DFT results

According to LDA, In₈N₅As₃ (space group Pm, #6) has a volume of 19.1 Å³ per atom.